| crystal | symmetry | case | functional | result | lab value |
|---|---|---|---|---|---|
| orthorhombic La₂Co₃ | Cmce, orthorhombic | - | r2SCAN | magnetic moment per atom 0.00 μB/atom | - |
| orthorhombic Ca₂Co₂Rh₃B₄ | Fmmm, orthorhombic | - | r2SCAN | formation enthalpy -0.51 eV atom⁻¹ | - |
| rhombohedral Mg₂P₂Se₆ | R3̄, rhombohedral | - | r2SCAN+rVV10 | formation enthalpy -0.73 eV atom⁻¹ | - |
| (312)-oriented cubic V₆GeP surface | Pm3̄, cubic | - | r2SCAN | surface energy 2.59 J/m² | - |
| VF3 | R-3c | - | HSE06 | magnetic moment per atom 0.00 μB/atom | - |
| tetragonal CaB₂C₂ | I4/mcm, tetragonal | - | HSE06 | calculated VBM–CBM gap 1.01 eV | - |
| tetragonal MnIrO₄ | I4₁md, tetragonal | double counting: following, kelvin: 600 | r2SCAN+DMFT at 600 K | DMFT magnetic-ion character of the band-edge states (lesser of the two edge values, 0 if there is no gap or a broad band defines it) 0.00 % | - |
| (110)-oriented monoclinic Sr₂ZnTeO₆ surface | C2/m, monoclinic | - | r2SCAN | surface energy 1.04 J/m² | - |
| PbSb2O6-type SrSb₂O₆ | P3̄1m, trigonal | - | r2SCAN | mass per unit volume 5.42 g/cm3; E_hull (compound itself excluded from the hull) -104 meV per atom; cohesive energy per atom 4.74 eV atom⁻¹ | - |
| L12 MnPt₃ | - | - | r2SCAN | mass per unit volume 17.80 g/cm3; E_hull (compound itself excluded from the hull) -41 meV per atom; cohesive energy per atom 5.58 eV atom⁻¹; density of states at the Fermi level 0.72 per eV per atom | - |
| Sc2V2O7 | C2/m | - | r2SCAN+U | elastic shear modulus 54 GPa; elastic modulus (E) 146 GPa | - |
| (100)-oriented perovskite NdScO₃ surface | - | - | r2SCAN+U | surface energy 1.36 J/m² | - |
| (010)-oriented orthorhombic KZrS₂F surface | Pnma, orthorhombic | - | r2SCAN+rVV10 | surface energy 0.35 J/m² | - |
| cubic Li₆O(PO₄)Br | F4̄3m, cubic | - | r2SCAN | mass per unit volume 2.73 g/cm3; E_hull (compound itself excluded from the hull) -2 meV per atom; cohesive energy per atom 4.50 eV atom⁻¹ | - |
| GaF3 | R-3c | - | HSE06 | calculated minimum direct band gap 7.77 eV | band gap = 9.6 eV (rhombohedral) |
| La16Al13 | P-62m | - | r2SCAN | formation enthalpy -0.42 eV atom⁻¹ | - |
| (120)-oriented orthorhombic AlSI surface | Pca2₁, orthorhombic | - | r2SCAN | surface energy 0.12 J/m² | - |
| tetragonal Ac₂Co₂O₃Se₂ | I4/mmm, tetragonal | - | r2SCAN | average volume per atom 18.1 Å³/atom | - |
| ScV2O6 | Cm | - | spin-polarised G0W0@HSE06 | separation between the conduction band edge and the lowest unoccupied d level in G₀W₀ starting from HSE06 0.00 eV | - |
| orthorhombic Ca₃AlSb₃ | Pnma, orthorhombic | - | r2SCAN | calculated VBM–CBM gap 0.63 eV | band gap = 0.65 eV |
| TaWSi | Pnma | - | r2SCAN | average volume per atom 15.4 Å³/atom | - |
| NaLiCdO2 | P3m1 | - | derived from AFQMC on cohesion (with the RPA's size correction) | electron correlation contribution to the cohesive energy 1.52 eV atom⁻¹ | - |
| (313̄)-oriented monoclinic ordered Mg₀.₂₅Zn₀.₇₅O surface | Cm, monoclinic | - | r2SCAN | surface energy 1.26 J/m² | - |
| VSe4I | C2/c | - | HSE06 | calculated VBM–CBM gap 0.00 eV | - |